Q: What does ωB97M-V//ωB97X-D3(BJ) give for the gas-phase dissociative electron attachment e⁻ + SiMe(NH2)2 → SiMe(NH2) + NH2⁻ (remark: not checked against measurements)?
A: The reaction threshold energy from thermochemistry at 0 K is 2.01 eV.

Task: estimate the B2GP-PLYP-D3(BJ)//ωB97X-D3(BJ) result for the gas-phase dissociative ionization e⁻ + W(NO) → W⁺ + NO + 2 e⁻ (remark: not checked against measurements; a ground state's spin is unsure).
Answer: reaction threshold energy from thermochemistry at 0 K 10.43 eV

Q: What does r2SCAN-D4//ωB97X-D3(BJ) give for dissociative electron attachment to gas-phase PtOBr yielding PtO⁻ + Br (remark: not checked against measurements; a ground state's spin is unsure)?
A: The reaction threshold energy from thermochemistry at 0 K is 0.96 eV.

Task: estimate the ωB97M-V//ωB97X-D3(BJ) result for ion-pair dissociation of gaseous Zn(OSiH3) into Zn⁺ and SiH3O⁻ by electron impact (remark: not checked against measurements).
Answer: reaction threshold energy from thermochemistry at 0 K 8.26 eV

Task: estimate the ωB97M-V//ωB97X-D3(BJ) result for electron-induced heterolytic cleavage of gas-phase CrO into the Cr cation and the O anion (remark: not checked against measurements; unsure, as CCSD(T) disagrees).
Answer: reaction threshold energy from thermochemistry at 0 K 9.51 eV

Q: What does r2SCAN-D4//ωB97X-D3(BJ) give for the gas-phase dissociative electron attachment e⁻ + ZnCl(OPh) → ZnCl + OPh⁻ (remark: not checked against measurements)?
A: The reaction threshold energy from thermochemistry at 0 K is 0.59 eV.

Q: What does PBE0-D3(BJ)//ωB97X-D3(BJ) give for the gas-phase dissociative ionization e⁻ + C2F5CH2OH → CF3CF2CH2O + H⁺ + 2 e⁻ (parent molecule: 2,2,3,3,3-pentafluoro-1-propanol)?
A: The reaction threshold energy from thermochemistry at 0 K is 17.95 eV.

Task: estimate the ωB97M-V//ωB97X-D3(BJ) result for electron-impact cracking of SiH2I2 gas to SiHI2⁺ + H + 2e⁻ (remark: not checked against measurements).
Answer: reaction threshold energy from thermochemistry at 0 K 11.04 eV

Q: What does CCSD(T)//ωB97X-D3(BJ) give for the gas-phase dissociative electron attachment e⁻ + BH2Br → BH2⁻ + Br (remark: not checked against measurements; a ground state's spin is unsure)?
A: The reaction threshold energy from thermochemistry at 0 K is 4.26 eV.

Q: What does r2SCAN-D4//ωB97X-D3(BJ) give for the gas-phase dissociative ionization e⁻ + GaMe3(NMe3) → GaMe3⁺ + NMe3 + 2 e⁻ (remark: not checked against measurements)?
A: The reaction threshold energy from thermochemistry at 0 K is 9.23 eV.

Task: estimate the ωB97M-V//ωB97X-D3(BJ) result for the gas-phase dissociative electron attachment e⁻ + nHexNH2 → CH3CH2CH2CH2CH2 + CH2NH2⁻ (parent molecule: hexylamine) (remark: not checked against measurements).
Answer: reaction threshold energy from thermochemistry at 0 K 3.99 eV

Q: What does r2SCAN-D4//ωB97X-D3(BJ) give for O⁻ production by DEA to gas-phase ZrOBr2 with ZrBr2 as the neutral fragment (remark: not checked against measurements)?
A: The reaction threshold energy from thermochemistry at 0 K is 6.09 eV.

Q: What does r2SCAN-D4//ωB97X-D3(BJ) give for the gas-phase dissociative electron attachment e⁻ + Cr(OH)2 → Cr(OH) + OH⁻ (remark: not checked against measurements)?
A: The reaction threshold energy from thermochemistry at 0 K is 2.43 eV.

Q: What does ωB97M-V//ωB97X-D3(BJ) give for the gas-phase ion-pair formation e⁻ + Rh(Me-amd)(CO)2 → Rh(CO)2⁺ + Me-amd⁻ + e⁻ (Me-amd: N,N'-dimethylacetamidinato) (remark: not checked against measurements; a ground state's spin is unsure)?
A: The reaction threshold energy from thermochemistry at 0 K is 9.77 eV.

Q: What does PBE0-D3(BJ)//ωB97X-D3(BJ) give for the gas-phase dissociative ionization e⁻ + Hf(CH2SiMe3)Cl3 → HfCl3⁺ + CH2SiMe3 + 2 e⁻ (remark: not checked against measurements)?
A: The reaction threshold energy from thermochemistry at 0 K is 11.25 eV.

Q: What does ωB97M-V//ωB97X-D3(BJ) give for electron-impact cracking of SbCl3(OH2) gas to SbCl2(OH2)⁺ + Cl + 2e⁻ (remark: not checked against measurements)?
A: The reaction threshold energy from thermochemistry at 0 K is 10.55 eV.

Q: What does B2GP-PLYP-D3(BJ)//ωB97X-D3(BJ) give for dissociative electron attachment to gas-phase FeI(CO) yielding Fe(CO)⁻ + I (remark: not checked against measurements)?
A: The reaction threshold energy from thermochemistry at 0 K is 3.05 eV.

Task: estimate the PBE0-D3(BJ)//ωB97X-D3(BJ) result for the gas-phase dissociative ionization e⁻ + ZrCpF → ZrF⁺ + Cp + 2 e⁻ (remark: not checked against measurements).
Answer: reaction threshold energy from thermochemistry at 0 K 11.42 eV

Task: estimate the r2SCAN-D4//ωB97X-D3(BJ) result for the gas-phase dissociative ionization e⁻ + MoFCl5 → MoFCl4⁺ + Cl + 2 e⁻ (remark: not checked against measurements).
Answer: reaction threshold energy from thermochemistry at 0 K 10.75 eV

Q: What does ωB97M-V//ωB97X-D3(BJ) give for the gas-phase ion-pair formation e⁻ + GaMe2(hfac) → GaMe2⁺ + hfac⁻ + e⁻ (hfac: hexafluoroacetylacetonato) (remark: not checked against measurements)?
A: The reaction threshold energy from thermochemistry at 0 K is 6.77 eV.

Q: What does CCSD(T)//ωB97X-D3(BJ) give for the reaction CF3OCF3(g) + e⁻ → CF3O⁻(g) + CF3⁺(g) + e⁻ (parent molecule: bis(trifluoromethyl) ether) (remark: not checked against measurements)?
A: The reaction threshold energy from thermochemistry at 0 K is 9.14 eV.

Task: estimate the ωB97M-V//ωB97X-D3(BJ) result for the gas-phase dissociative electron attachment e⁻ + CuF(dmap) → CuF⁻ + dmap (dmap: 1-dimethylamino-2-propoxo) (remark: not checked against measurements).
Answer: reaction threshold energy from thermochemistry at 0 K 2.20 eV

Q: What does ωB97M-V//ωB97X-D3(BJ) give for dissociative electron attachment to gas-phase HCOOH yielding HOCO⁻ + H (parent molecule: formic acid) (remark: not checked against measurements)?
A: The reaction threshold energy from thermochemistry at 0 K is 2.72 eV.

Q: What does CCSD(T)//ωB97X-D3(BJ) give for electron-impact cracking of RuHCl3 gas to RuHCl2⁺ + Cl + 2e⁻ (remark: not checked against measurements; some of this molecule's thresholds have a large triples correction; a ground state's spin is unsure)?
A: The reaction threshold energy from thermochemistry at 0 K is 12.14 eV.